First-principles data

compound & case & theory & remark & isotropic ⁶⁷Zn hyperfine coupling [MHz] & principal ⁶⁷Zn hyperfine value (smallest in size) [MHz] & principal ⁶⁷Zn hyperfine value (middle in size) [MHz] & principal ⁶⁷Zn hyperfine value (largest in size) [MHz] \\
\hline
amorphous InGaZnO$_4$ & Zn atom (neighbours O at 1.96, 2.00, 2.01 and 2.07 Å; nearest metal In at 2.95 Å; 2.26 Å from the defect) at an O vacancy holding one H (charge 0; as H on metal; the missing O was bonded to 2 In, 1 Ga and 1 Zn; nearest metals Ga at 2.1 Å, In at 2.2 Å, Zn at 2.3 Å, In at 2.3 Å and Zn at 3.3 Å) & DFT (r2SCAN) & not checked against measurements; a learned potential made the glass; the structure isn't a minimum in HSE06; it may ionize in a larger cell; the isotropic part lacks core polarization; this form is never the stable one in HSE06 & 22.1 & 18.7 & 19.5 & 28.0 \\